First-principles data

crystal & system & functional & shortest Al–N bond length [Å] & maximum bond distance r$_{max}$(Al–N) [Å] & r(Al_surf–N_ads) [Å] \\
\hline
clean AlN(10$\bar{1}$0) surface & surface Al atom (bonded to 3 N, and to N of the adsorbate; 0.1 Å below the adsorbate-free surface's top heavy atom) beside intact adsorbed aniline, adsorbed at an areal density of 1.08/nm² & r2SCAN+rVV10 & 1.79 & 1.87 & 2.03 \\